First-principles data

With PET-OMAD-S (machine-learned potential), we obtain for MgAgHgSn (F-43m) a C11 of 48.22 GPa, a C12 of 69.92 GPa and a C44 of 2.78 GPa.